DFT results

PBEsol run on Heusler SnAg2Li, hafnium-for-tin substitution (HfSn), 1 in 8 finished: mean density of states in a window of roughly ±0.4 eV centred on EF = 0.290 states/eV per atom
PBEsol run on NaZnF3 (sodium zinc fluoride) (#62), (001) face, 10.8 Å film finished: ionisation energy = 7.28 eV